2H-Ag by HSE03 → density of states N(E) averaged over approximately EF ± 0.4 eV 0.246 states/eV per atom
tetragonal Hf3Fe2In(101) (space group P4/mmm, #123), thickness t = 11.7 Å by vdW-DF-cx → calculated VBM–CBM gap 0.00 eV
tetragonal Hf6VCN6 (space group I4/mmm, #139) by PET-OMAD-S (machine-learned potential) → heat of formation -1.70 eV atom⁻¹
tetragonal La2AsSe (space group P4/mmm, #123) by optB88-vdW (remark: doubtful: it includes the strain energy of another functional's geometry) → heat of formation -1.88 eV atom⁻¹
orthorhombic ordered Na0.75Li0.25O (space group Amm2, #38) by DFT (PBEsol) → cell volume per atom 13.8 Å³/atom
MgVCo2 (space group P4/mmm) by r2SCAN+rVV10 → density of states N(E) averaged over approximately EF ± 0.4 eV 0.529 states/eV per atom, spin polarization P close to the Fermi level 30.00 %, maximum site-projected spin moment 1.083 μ_B
TaMoAs2 (space group P-3m1), (10-10) surface, 5.7 Å film by r2SCAN+SOC → calculated VBM–CBM gap 0.00 eV
cubic CePt4In (space group F-43m, #216) by hybrid DFT (HSE06) → calculated VBM–CBM gap 0.00 eV [lab value: band gap = 0 eV (cubic, a metal, no gap)]
monoclinic In3Au6Bi2Sb (space group Cm, #8) by DFT (PBEsol) → cell volume per atom 23.4 Å³/atom
orthorhombic Nb2Mo3Si10(010) (space group Fmmm, #69), thickness t = 8.0 Å by DFT (r2SCAN) → average nearest-neighbor distance ⟨dNN⟩ 2.510 Å, height difference between the highest and lowest nuclei in the film 6.285 Å, shortest interatomic contact 2.494 Å
Y4Ge2N (space group I4/mmm) by TM → density of states N(E) averaged over approximately EF ± 0.4 eV 0.619 states/eV per atom
InGa2BAs4 (space group R3m), (11-20) surface, 7.8 Å film by r2SCAN+D3(BJ) → electron affinity (EA) 4.01 eV